{"formula": "ZrNCl (zirconium nitride chloride)", "case": "atomically thin sheet", "xc": "DFT (r2SCAN)", "electron affinity χ [eV]": 4.46}
{"formula": "GeSSe", "case": "sheet", "xc": "DFT (r2SCAN)", "remark": "doubtful", "electron affinity χ [eV]": 5.79}
{"formula": "BiSnSbS₄", "case": "atomically thin sheet", "xc": "DFT (PBEsol)", "remark": "doubtful", "electron affinity χ [eV]": 5.29}
{"formula": "Sb₂S₃ (antimony trisulfide)", "case": "atomically thin sheet, both in-plane lattice constants changed by +1%", "xc": "r2SCAN+D4", "electron affinity χ [eV]": 4.72}
{"formula": "PbO (lead(II) oxide)", "case": "atomically thin sheet, in-plane uniaxial ε = +6%, ⊥ shortest lattice translation, other dimensions kept constant", "xc": "DFT (PBE)", "electron affinity χ [eV]": 2.23}
{"formula": "PbSnO2", "case": "sheet, +1% biaxial strain in its plane", "xc": "LAK", "remark": "doubtful", "electron affinity χ [eV]": 3.31}
{"formula": "Mo₃WO₁₂", "case": "atomically thin sheet", "xc": "DFT (PBEsol)", "remark": "doubtful", "electron affinity χ [eV]": 7.99}
{"formula": "MnPO3", "case": "sheet", "xc": "DFT (r2SCAN)", "remark": "not the ground state", "electron affinity χ [eV]": 4.59}
{"formula": "CdGeI4", "case": "sheet", "xc": "DFT (PBE)", "electron affinity χ [eV]": 4.09}
{"formula": "CdI₂ (cadmium iodide)", "case": "atomically thin sheet, both in-plane lattice constants changed by +2%", "xc": "DFT (PBE)", "electron affinity χ [eV]": 3.98}
{"formula": "NiBr₂ (nickel bromide)", "case": "atomically thin sheet, constrained to the NiCl₂ lattice", "xc": "DFT (PBE)", "electron affinity χ [eV]": 4.98}
{"formula": "Sb₂SeTe₂", "case": "atomically thin sheet, both in-plane lattice constants changed by +1.5%", "xc": "DFT (PBEsol)", "remark": "doubtful", "electron affinity χ [eV]": 4.91}
{"formula": "PbCl2", "case": "sheet", "xc": "DFT (PBEsol)", "electron affinity χ [eV]": 4.29}
{"formula": "SnZrS₄", "case": "atomically thin sheet, both in-plane lattice constants changed by -0.5%", "xc": "DFT (PBEsol)", "electron affinity χ [eV]": 6.43}
{"formula": "GeSb₂Te₄ (GST124)", "case": "atomically thin sheet", "xc": "DFT (PBE)", "remark": "doubtful", "electron affinity χ [eV]": 4.82}
{"formula": "BiSbSeTe2", "case": "sheet", "xc": "PW91", "electron affinity χ [eV]": 4.31}
{"formula": "Sn₃Se₅S", "case": "atomically thin sheet", "xc": "HSE03", "remark": "doubtful", "electron affinity χ [eV]": 5.27}
{"formula": "ScTeCl", "case": "sheet, -1% uniaxial strain along a shortest lattice vector", "xc": "PW91", "electron affinity χ [eV]": 4.97}
{"formula": "Sn₃TiS₈", "case": "atomically thin sheet", "xc": "DFT (r2SCAN)", "electron affinity χ [eV]": 5.97}
{"formula": "WMoTe4", "case": "sheet", "xc": "HSEsol", "electron affinity χ [eV]": 3.54}
{"formula": "BN", "case": "sheet", "xc": "DFT (r2SCAN)", "electron affinity χ [eV]": 0.80}
{"formula": "PtSnSe₂S₂", "case": "atomically thin sheet, both in-plane lattice constants changed by +4.5%", "xc": "HSE06@PBE", "remark": "doubtful: the step to a band edge, which was taken from another method's bands, may not hold here", "electron affinity χ [eV]": 4.62}
{"formula": "PbS (lead sulfide)", "case": "atomically thin sheet", "xc": "TPSS", "electron affinity χ [eV]": 2.61}
{"formula": "BiSnSbTe₄", "case": "atomically thin sheet, both in-plane lattice constants changed by -3%", "xc": "WC", "electron affinity χ [eV]": 3.89}